Simulation summary

At the r²SCAN level, monoclinic Zr₃Pd₄As₄ in Pm shows a formation energy per atom of -0.9 eV per atom.

According to r²SCAN, orthorhombic YScAu in Pnma has a formation energy per atom of -0.7 eV per atom.

According to r²SCAN+rVV10, monoclinic C₆H₄BrNO₃ in P2₁/c has a formation energy per atom of -0.1 eV per atom.

At the r²SCAN level, Tl3Mn3VS8 in R-3m shows a formation energy per atom of -0.8 eV per atom.